DFT results

When tetragonal Fe4Pt5 (No. 139) is calculated with PBEsol+DMFT, the largest lasting moment of a d shell in the paramagnet is 2.522 μB and the largest instantaneous moment of a d shell is 2.784 μB.

When wolframite-type nickel molybdate (+2% biaxial strain parallel to (010), zero out-of-plane strain) is calculated with PBEsol+DMFT (remark: not the ground state), the largest lasting moment of a d shell in the paramagnet is 1.855 μB and the largest instantaneous moment of a d shell is 1.900 μB.